First-principles data

Task: estimate the ωB97X-D3(BJ) result for gaseous triazole (name: 1,2,4-triazole).
Answer: minimum Hirshfeld charge on a single CH group 0.12 e, maximum Hirshfeld group charge q_max(CH) 0.15 e, lowest partial atomic charge (Hirshfeld) of any nitrogen not bound to hydrogen -0.24 e, most positive Hirshfeld partial charge on any nitrogen atom not bound to hydrogen -0.18 e and sum of Hirshfeld atomic charges in the NH group 0.14 e